We ran r²SCAN on Co3CuSi8 (space group Pm-3m, #221) and found that its shear modulus is 85 GPa and its Young's modulus (Y) is 221 GPa.
We ran r2SCAN+rVV10 on an In(110)/Li3Sb(111) stack and found that its d_min (film–substrate) is 2.88 Å and its dipole-induced potential shift at the interface is 1.39 eV.
We ran r2SCAN+rVV10 with HSE06 band edges on P63mc ZnO(11-20) on Pnma Ca2GeO4(010), fit 2 and found that its valence band offset (ZnO relative to Ca2GeO4) is 1.11 eV and its conduction band offset (ZnO relative to Ca2GeO4) is -1.82 eV.
We ran r2SCAN+rVV10 on Cmcm CaSO4(100) on P42/nmc ZrO2(101) and found that its work of interfacial separation is 1.06 J/m2, its d_min (film–substrate) is 2.18 Å and its dipole-induced potential shift at the interface is 0.0698 eV.
When Pt3Co on amorphous HfSiO4 is calculated with r²SCAN (remark: a learned potential made the glass; this method failed a lab check: effective work function on HfO₂), the effective work function of the metal on the dielectric is 5.32 eV.
We ran r2SCAN+rVV10 on a K(100)/Bi2Ru2O7(100) stack, coincidence cell 4 and found that its work of interfacial separation is 1.75 J/m2, its d_min (film–substrate) is 2.41 Å and its contact potential difference (CPD) is -2.58 eV.
We ran r2SCAN+rVV10 on bilayer NbMoS4 and found that its interlayer normal stiffness is 85.5 GPa/nm, its shear stiffness is 22.8 GPa/nm and its vertical gap between the layers' outermost atomic centres is 2.95 Å.
When full-Heusler Rh2HfIn is calculated with r²SCAN, the density is 12.42 g/cm^3, the energy above the lowest-energy combination of other phases is 23 meV atom⁻¹, the cohesive energy is 5.76 eV per atom and the total density of states (TDOS) at EF is 0.67 per eV per atom.